PET-OMAD-S (machine-learned potential) predicts that In3GaP3Sb in Cm (+3% uniaxial strain along [010], other dimensions held) has an E(ε) − E(0) of 6.426 meV/atom and a uniaxial stress (tension positive) of 2.643 GPa.
MEAM (force field) gives Ni5Cu7 in P3m1 (-1.2% biaxial strain in the (0001) plane) an E(ε) − E(0) of 3.715 meV/atom and a mean in-plane stress (negative in compression) of -4.501 GPa.
DFT (PBEsol) gives SrB2PtO6 in R-3 (-3.6% biaxial strain in the (0001) plane) (remark: doubtful: two programs disagree under PBEsol) an E(ε) − E(0) of 21.09 meV/atom.
r2SCAN meta-GGA predicts that Hg2Mg5S4Se3 in R3m (+4.5% biaxial strain in the (11-20) plane, other dimensions held) has an E(ε) − E(0) of 35.70 meV/atom and a mean in-plane stress (negative in compression) of 4.692 GPa.
MACE-MPA-0 (machine-learned potential) predicts that CuInSn2O6 in R3 (+2% uniaxial strain along [11-20], other dimensions held) has an E(ε) − E(0) of 3.644 meV/atom and a uniaxial stress (tension positive) of 4.496 GPa.
CHGNet 0.3.0 (machine-learned potential) predicts that Nb5B6 in Cmmm (+0.5% uniaxial strain along [010]) has an E(ε) − E(0) of 0.148 meV/atom and a uniaxial stress (tension positive) of 0.839 GPa.
DFT (PBEsol) predicts that NaLiGeTeO6 in R3 (+1% biaxial strain in the (0001) plane) has an E(ε) − E(0) of 2.085 meV/atom and a mean in-plane stress (negative in compression) of 3.134 GPa.
PET-OMat-S (machine-learned potential) predicts that BaSrNb4O12 in P2/m (-1.2% biaxial strain in the (100) plane) has an E(ε) − E(0) of 2.064 meV/atom and a mean in-plane stress (negative in compression) of -1.912 GPa.
r2SCAN meta-GGA gives LaAsO4 in I41/amd (-1% biaxial strain in the (001) plane) an E(ε) − E(0) of 2.125 meV/atom and a mean in-plane stress (negative in compression) of -1.995 GPa.
MACE-MPA-0 (machine-learned potential) predicts that Ti2AlN in P63/mmc (-1.5% biaxial strain in the (11-20) plane) has an E(ε) − E(0) of 7.157 meV/atom and a mean in-plane stress (negative in compression) of -5.909 GPa.
MACE-MPA-0 (machine-learned potential) gives Y3Co2Sn3 in C2/m (-1.5% biaxial strain in the (001) plane) an E(ε) − E(0) of 4.786 meV/atom and a mean in-plane stress (negative in compression) of -2.302 GPa.
vdW-DF2 predicts that Sr3Mg2Ag2Bi4 in P-3m1 (+2.4% biaxial strain in the (0001) plane) has an E(ε) − E(0) of 9.378 meV/atom and a mean in-plane stress (negative in compression) of 1.769 GPa.
SevenNet-0 (machine-learned potential) gives a 2D sheet of ZrSnS2Se2 (+1% biaxial strain in its plane) an E(ε) − E(0) of 1.383 meV/atom and an avg. in-plane σ_2D (tension > 0) of 0.530 N/m.
PET-OMat-S (machine-learned potential) predicts that In4AlAsSb4 in R3m (-0.5% biaxial strain in the (0001) plane) has an E(ε) − E(0) of 0.442 meV/atom and a mean in-plane stress (negative in compression) of -0.432 GPa.
SevenNet-0+D3(BJ) (machine-learned potential) predicts that W2SSe2Te in P3m1 (+0.8% biaxial strain in the (0001) plane) has an E(ε) − E(0) of 1.678 meV/atom and a mean in-plane stress (negative in compression) of 1.609 GPa.
rev-vdW-DF2 gives Zr2Sn3Se10 in C2/m (+1.6% uniaxial strain along [010], other dimensions held) an E(ε) − E(0) of 2.056 meV/atom and a uniaxial stress (tension positive) of 1.597 GPa.
DFT (PBEsol) gives Ge2Bi2Te5 in Cm (+1.6% biaxial strain in the (100) plane, other dimensions held) an E(ε) − E(0) of 4.697 meV/atom and a mean in-plane stress (negative in compression) of 1.502 GPa.
Stillinger-Weber (force field) gives a 2D sheet of WMo2S6 (+4.5% biaxial strain in its plane) an E(ε) − E(0) of 43.54 meV/atom and an avg. in-plane σ_2D (tension > 0) of 4.944 N/m.
MS1 predicts that Na2ZrSeO6 in R-3 (+1% biaxial strain in the (0001) plane) has an E(ε) − E(0) of 0.641 meV/atom and a mean in-plane stress (negative in compression) of 2.736 GPa.
r2SCAN meta-GGA predicts that MgHf2Ni9 in P4/mmm (+2.4% biaxial strain in the (001) plane, other dimensions held) (remark: doubtful) has an E(ε) − E(0) of 16.14 meV/atom.
SevenNet-0 (machine-learned potential) gives double perovskite Ca3WO6 (+1.5% biaxial strain in the (100) plane) an E(ε) − E(0) of 3.762 meV/atom and a mean in-plane stress (negative in compression) of 2.983 GPa.
r2SCAN meta-GGA gives Cu2In2Te3S in C2 (+1.6% uniaxial strain along [001]) an E(ε) − E(0) of 0.844 meV/atom and a uniaxial stress (tension positive) of 0.660 GPa.
DFT (PBEsol) gives Fe7Al in I4/mmm (+3.6% biaxial strain in the (001) plane, other dimensions held) an E(ε) − E(0) of 24.00 meV/atom and a mean in-plane stress (negative in compression) of 9.774 GPa.
MACE-MPA-0 (machine-learned potential) predicts that CoNi4Ag3 in P4mm (-1.5% biaxial strain in the (100) plane) has an E(ε) − E(0) of 3.289 meV/atom and a mean in-plane stress (negative in compression) of -2.662 GPa.